DFT results

crystal & case & theory & remark & E$_{act}$ (adsorbed reactants → TS) [eV] & transition state energy E$_{TS}$ referenced to the free reactants [eV] & reverse barrier height measured from the adsorbed product state [eV] \\
\hline
amorphous SiO$_{2}$ surface bearing 1.4 free OH groups per square nanometer & etch step (*O)3Si(OH) + HF(g) + NH3(g) → (*O)2SiF(OH) + *OH + NH3(g) (HF breaking the Si-O back bond, with NH3 as the proton's relay), reaction site: Si, initial bonds to O: 1.62, 1.64, 1.64 and 1.66 Å, bond broken: 1.66 Å, cell area: 1.45 nm² & r2SCAN+rVV10 & this method missed its lab check on barriers; a higher saddle may lie on the way; one patch of a glass that a learned potential made; one site of one small amorphous model; the barrier may be largely the molecule's release from another site; the saddle may be that of another motion; the surface is metastable, as it has a lower form & 1.11 & -1.06 & 1.98 \\